DFT results

[LAK + Landauer transport] Al at the Σ9 symmetric tilt GB in fcc Cu with boundary plane (221) and tilt axis [1-10], substituting for Cu, 2.61 solute atoms per nm² (remark: the same calculation in r2SCAN missed its lab check on pure metals' clean boundaries; the solute hardly binds there; the solute's site lies off the boundary plane; may not be converged): specific resistance added to the clean boundary's = 0.030 fΩ m², specific resistance = 0.285 fΩ m², mean electron reflection probability = 24.5 %, Landauer conductance per area = 0.8592 ×10¹⁵ S/m²
[r2SCAN meta-GGA] interstitial H in amorphous In-Ga-Zn oxide (In:Ga:Zn = 2:3:1), 174-atom sample no. 8 (remark: a learned potential made the glass; the activation energy is too high, to judge by measurements): long-range migration barrier from the deepest site (charge +1) = 1.29 eV
[optB86b-vdW on r2SCAN geometries] MoP (molybdenum phosphide) [P-6m2], vacancy-mediated ruthenium diffusion, on Mo's site, paired with a vacancy of Mo (remark: the same calculation in r2SCAN missed its lab check; a structure wasn't relaxed in its final electronic state; a saddle isn't fully relaxed): activation energy of diffusion at a fixed vacancy concentration = 3.73 eV
[transition-state theory on rev-vdW-DF2//r2SCAN+rVV10] amorphous Ta₂O₅ surface bearing 4.7 OH groups per nm², tetrakis(dimethylamido)hafnium adsorbed on a full inhibitor layer of aniline (bound by aniline + OH* → C6H6N* + H2O; 3.9 per nm²), less one molecule per cell,, 1.27 nm² cell (remark: not checked against measurements; one patch of a glass that a learned potential made; the slab has a lower form; with estimated vibrations): log10 of the rate constant of molecular desorption in s⁻¹ (150 °C) = 12.5
[r2SCAN+rVV10] non-crystalline In₂O₃, reaction In-O + H2O → In-OH + H-O of one molecule with one In-O bond, at one 2.15 Å bond picked as typical, with the attacked In bonded to 5 O, and the leaving O to 4 In at angles of 96°, 102° and 110° to the bond, in the product (remark: a learned potential made the glass; other bonds change too; the molecule falls apart with no barrier; the attacked bond doesn't fully break): distance from the attacked In to the leaving O = 2.32 Å, distance from the attacked In to the molecule's O = 2.16 Å, distance from the molecule's O to the transferred H = 2.14 Å, distance from the leaving O to the transferred H = 0.99 Å
[RPBE on r2SCAN geometries] TiSi₂ (titanium disilicide) [Fddd], In_Ti defect, rich limits set by the pure elements or spontaneous vacancies, ignoring other compounds (remark: not checked against measurements): solution energy (Ti-rich, In from bulk In) = 4.25 eV, solution energy (Si-rich, In from bulk In) = 2.70 eV
[r2SCAN+rVV10] TiN(111) covered by a complete O layer continuing the N sublattice, with H on one third of the O atoms, reaction O-H* + Hf(NO3)4 → O-Hf(NO3)3* + HNO3, 0.93 nm² cell (remark: this method missed its lab check on barriers; a lower path may exist): transition-state energy (relative to the separated reactants) = -0.67 eV
[CCSD(T)//PBE0-D3(BJ)] the gas-phase reaction Al(N(CH3)2)2(EtCp) → Al(cyclo[C(CH2CH2)CHCHCHCH])(N(CH3)2) + HN(CH3)2 (remark: not checked against measurements): reaction enthalpy at 298 K = 139.4 kJ/mol
[GGA-PBEsol] Ni_6 on clean β-Mo₂N(001), unreacted with the surface (remark: the same calculation in r2SCAN+rVV10 missed its lab check): energy of the heaped or upright form less the flat-lying form = 1.08 eV
[DD-PBE0 on HSE06 geometries] monoclinic ZrO2 [P21/c], interstitial H, charge 0, spin 1/2, about C1 symmetry, nucleus: Zr with 7 O at 2.05 to 2.29 Å, 3.32 Å from the atom with the most spin (remark: hardly checked against measurements for such a metal; this charge is never the stable one; much of the isotropic part may be the PAW potential's error; the isotropic part is numerically unsure by about 3 MHz; the orbital term is left out, and may be large; the isotropic part lacks core polarization): isotropic ⁹¹Zr hyperfine coupling a = 10.8 MHz
[HSE06 on r2SCAN geometries] amorphous oxide of In and Zn in the atomic ratio 5:1, O atom (bonded to 3 In; 3.45 Å from the defect) at an O vacancy holding one H (charge +1; as H on metal; the missing O was bonded to 4 In; nearest metals In at 2.0 Å, In at 2.2 Å, In at 2.8 Å, In at 3.0 Å and In at 3.6 Å) (remark: such values missed their lab check; a learned potential made the glass): quadrupole coupling C_Q of ¹⁷O = 3.89 MHz
[r2SCAN meta-GGA] alpha-quartz SiO2 [P3221], Al on Si's site next to C on O's site, charge +1: Bader charge of Si (one atom 4.0 Å from the defect's centre) = 3.22 e, Bader charge of O (one atom 4.4 Å from the defect's centre) = -1.60 e
[harmonic transition-state theory on RPBE//rev-vdW-DF2] reaction HCOOH* → HCO* + OH* on Mo(110) precovered with 1.7 PhEt per nm², 1.75 nm² cell, PhEt: ethylbenzene (remark: the search may have missed a lower arrangement of the layer): log10 of the forward rate constant in s⁻¹ (200 °C) = 10.5, log10 of the forward rate constant in s⁻¹ (300 °C) = 11.0, log10 of the forward rate constant in s⁻¹ (400 °C) = 11.4, log10 of the backward rate constant in s⁻¹ (300 °C, per site at unit coverages) = -1.0
[r2SCAN+rVV10] Ge-doped anatase TiO₂ (2 Ge replacing Ti per 8 f.u.), one quasi-random cell, stress-free, space group C2/m, the ideal anatase cell's axes a ≤ b (remark: not checked against measurements): lattice constant a = 3.741 Å, lattice constant b = 3.754 Å, lattice constant c = 9.490 Å, volume per formula unit = 33.31 Å³, largest deviation of a cell angle from 90° = 0.2 degrees
[GGA-PBEsol] Al₀.₇₅Sc₀.₂₅N in the NaCl (B1) structure containing 50% gallium on the metal sites, stress-free, one quasi-random Ga24Sc12Al12N48 cell (remark: the same calculation in HSE06 missed its lab check): calculated band gap (counting any defect levels) = 2.1 eV
[ωB97X-D3(BJ)] the gas-phase protolysis InCl3 + N2H4 → In(NH2NH)Cl2 + HCl: reaction entropy at 298 K and 1 bar = 0.1 J/(mol K), zero-point contribution to the reaction enthalpy = -13.9 kJ/mol